formula & space group & system & method & E_ZPL (hole capture, initial charge -1) [eV] & E_rel (h⁺ capture at q = -1) [eV] & mean phonon energy ħω for hole capture at q = -1 [meV] & Huang–Rhys factor S (lower bound, hole capture, q = -1) & classical barrier for nonradiative hole capture in charge state -1 [eV] & luminescence band width at 300 K for capture of a hole by the defect with charge -1 [eV] \\
\hline
polar orthorhombic HfO2 & Pca2_1, #29 & silicon incorporated on the hafnium sublattice & r2SCAN with HSE06 band edges & 4.76 & 2.06 & 49 & 41.9 & 0.89 & 0.87 \\